First-principles data

cubic HfPdAgAl(1 1 0) (space group F-43m) (thickness t = 13.6 Å) was studied in PET-OMAD-S (machine-learned potential), where its surface energy σ equals 1.45 J/m^2.
Within PET-OMat-S+D3(BJ) (machine-learned potential), a neutral vacant In site (site 2 of 8) in trigonal ordered InSe0.875S0.125 (space group P3m1) (supercell size: 48 atoms, reference: pure elements) is found to have a defect formation energy of 2.26 eV.
Within HSE12s, tetragonal RbKCaH4(1 0 0) (space group I4mm) (thickness t = 6.6 Å) is found to have a theoretical VBM–CBM gap of 3.83 eV.
O at the F position (next to 4 Rb) in tetragonal Rb3PdF5 (space group P4/mbm) (1 out of 20) was studied in HSE06 (remark: doubtful: it includes the strain energy of another functional's geometry), where its substitution energy E_sub equals 4.20 eV.